Calculated properties

bilayer of a-Hf₀.₅Zr₀.₅O₂ on top of a-SiO₂, Hf atom (bonded to 6 O at 1.99 to 2.15 Å; 3.7 Å from the defect's centre; 3.3 Å into the amorphous Hf0.5Zr0.5O2 from the interface) at interstitial H (charge +1; 4.6 Å into the amorphous Hf0.5Zr0.5O2 from the interface) in a stack / r²SCAN ΔSCF on HSE06 geometries (remark: atoms' shifts narrowly missed their lab check; one small model of the interface; the frozen core made Hf's shifts 21% too large in test molecules) / Hf 4f core-level shift with respect to the mean binding energy in the interior of a-Hf₀.₅Zr₀.₅O₂ without the defect -0.05 eV
m-HfO₂(001) on a-SiO₂, Hf atom (bonded to 5 O at 1.96 to 2.17 Å; 1.9 Å from the defect's centre; 1.7 Å into the monoclinic HfO2 from the interface) at an O vacancy (charge +1; spin moment 1 μB; 0.8 Å into the monoclinic HfO2 from the interface) in a stack / r²SCAN ΔSCF on HSE06 geometries (remark: atoms' shifts narrowly missed their lab check; one small model of the interface; the mean of any spin-split line; the frozen core made Hf's shifts 21% too large in test molecules) / Hf 4f binding energy shift with respect to the average peak position within the monoclinic HfO₂ without the defect 0.22 eV
monoclinic HfO2(001) between Ti3AlC(001) electrodes, Hf atom (bonded to 7 O at 2.02 to 2.32 Å; bonded to the added O; 3.0 Å into the monoclinic HfO2(001) from the electrode's outer plane) at interstitial O (1.9 Å into the monoclinic HfO2(001) from the electrode's outer plane) in a stack / PBEsol ΔSCF on r²SCAN geometries (remark: atoms' shifts narrowly missed their lab check; one small model of the interface; the stack's own moments are left out; without the defect, a final state screened by an electron from the metal, up to 1 eV under the poorly screened one; a final state screened by an electron from the metal, up to 1 eV under the poorly screened one; the frozen core made Hf's shifts 21% too large in test molecules) / Hf 4f core-level shift relative to the same atom in the defect-free structure 0.16 eV / Hf 4f core-level shift in the initial-state approximation, with respect to the same atom in the absence of the defect 0.01 eV / final-state contribution to the Hf 4f core-level shift relative to the same atom without the defect 0.15 eV
ordered Hf₀.₅Zr₀.₅O₂ [Pc, monoclinic], La–F defect pair (LaZr–FO), polar orthorhombic phase, Hf and Zr in alternate (001) planes, charge 0, on the O site with 2 Zr at 2.04 to 2.16 Å and 1 Hf at 2.13 Å, atom: Hf with 6 O at 2.04 to 2.29 Å and 1 F at 2.11 Å, 2.1 Å from the defect / r²SCAN ΔSCF (remark: such values missed their lab check, which had only other elements; the frozen core may make Hf's shifts 10 to 20% too large) / Hf 4f core-level shift (CLS) referenced to the ideal bulk crystal 0.15 eV / Hf 4f initial-state CLS vs. defect-free bulk 0.12 eV / final-state relaxation contribution to the Hf 4f BE shift from the perfect-lattice value 0.03 eV
m-hafnium oxide, Sr–F defect pair (SrHf–FO), charge -1, on the O site with 3 Hf at 2.04 to 2.14 Å, atom: Hf with 6 O at 2.04 to 2.22 Å and 1 F at 2.07 Å, 2.1 Å from the defect / r²SCAN ΔSCF (remark: such values missed their lab check, which had only other elements; the frozen core may make Hf's shifts 10 to 20% too large) / Hf 4f core-level shift (CLS) referenced to the ideal bulk crystal 0.11 eV / Hf 4f initial-state CLS vs. defect-free bulk 0.08 eV / final-state relaxation contribution to the Hf 4f BE shift from the perfect-lattice value 0.03 eV
bilayer of a-HfO₂ on top of a-InGaZn₄O₇, Hf atom (bonded to 5 O at 1.98 to 2.11 Å; 3.2 Å from the defect's centre; 1.0 Å into the amorphous HfO2 from the interface) at an O vacancy with added 2 H (charge +2; 1.4 Å into the amorphous InGaZn4O7 from the interface) in a stack / HSE06 ΔSCF (remark: atoms' shifts narrowly missed their lab check; one small model of the interface; includes a wider rearrangement of the stack; atoms move off their sites; the frozen core made Hf's shifts 21% too large in test molecules) / Hf 4f core-level shift relative to the same atom in the defect-free structure 0.07 eV